Simulation summary

Formula; Symmetry; System; Method; Remark; Result; expt.
BeCd4S5; I-4m2; -; HSE06; -; lowest Γ-point phonon frequency excluding acoustic modes (imaginary reported as negative) 43.54 cm⁻¹; -
Ru2Ni3Ag; P4/mmm; -; r2SCAN; -; cell volume per atom 13 Å³ per atom; -
Ru2Si; Fm-3m; -; PBEsol; -; cell volume per atom 14 Å³ per atom; -
CuHfSc2; P4/mmm; -; BEEF-vdW; -; cell volume per atom 20 Å³ per atom; -
WRu3; P63/mmc; -; PBEsol+DMFT; -; "largest local d moment surviving at long times in the paramagnet 0.116 μ_B; largest instantaneous d-shell moment m_inst 1.546 μ_B; mass enhancement m*/m 1.144"; -
cubic aluminum nitride; F-43m; +4.5% uniaxial strain along [001], other dimensions held; GW (G₀W₀@HSE06); -; calculated band-gap energy 5.1 eV; unstrained AlN (zincblende, F-43m): band gap 5.4 eV (298 K)
BaSrZn; F-43m; -; r2SCAN; -; "density 3.769 g/cm3; average distance from each atom to its closest neighbor 3.463 Å; lattice parameter a 7.998 Å; average Zn-site bond length (8 nearest neighbors) 3.463 Å"; -
Ga2PdSc3; P4/mmm; -; PET-OMat-S (machine-learned potential); without LO-TO splitting; maximum zone-center phonon frequency (no LO-TO splitting) 241 cm⁻¹; -
Si7Sn; Pmm2; on the lattice of GeSi7; evGW0@r²SCAN; -; calculated minimum vertical band gap 0.826 eV; -
AgF6Tc; R-3; -; WC; without LO-TO splitting; maximum zone-center phonon frequency (no LO-TO splitting) 623 cm⁻¹; -
α-Cr2Ti; -; +1.5% biaxial strain in the (001) plane; HSEsol; without LO-TO splitting; maximum zone-center phonon frequency (no LO-TO splitting) 413 cm⁻¹; -
Ni2O4Pb; Fd-3m; -; HSE06; without LO-TO splitting; maximum zone-center phonon frequency (no LO-TO splitting) 644 cm⁻¹; -